Calculated properties

MACE-MPA-0 (machine-learned potential) gives VAu3 in I4/mmm (remark: not the ground state) an elastic stiffness c44 of 58.81 GPa, a νH of 0.374, a longitudinal acoustic velocity (polycrystalline average) of 3.471 km s⁻¹, a transverse elastic wave velocity in the polycrystal of 1.555 km s⁻¹ and a ΘD (elastic) of 202.4 K. PET-MAD-S 1.6 (machine-learned potential) gives BiCuSr in P6̄m2 an elastic stiffness c44 of 23.78 GPa, a νH of 0.237, a longitudinal acoustic velocity (polycrystalline average) of 3.442 km s⁻¹, a transverse elastic wave velocity in the polycrystal of 2.022 km s⁻¹ and a ΘD (elastic) of 219.8 K. MACE-MPA-0 (machine-learned potential) gives Cu₁₄MnSn in P4/mmm an elastic stiffness c44 of 72.69 GPa, a νH of 0.351, a longitudinal acoustic velocity (polycrystalline average) of 4.527 km s⁻¹, a transverse elastic wave velocity in the polycrystal of 2.169 km s⁻¹ and a ΘD (elastic) of 310.4 K. PET-MAD-S 1.6 (machine-learned potential) predicts that Ti8Sn in I4/mmm has an elastic stiffness c44 of 77.32 GPa, a νH of 0.291, a longitudinal acoustic velocity (polycrystalline average) of 5.585 km s⁻¹, a transverse elastic wave velocity in the polycrystal of 3.032 km s⁻¹ and a ΘD (elastic) of 386.0 K.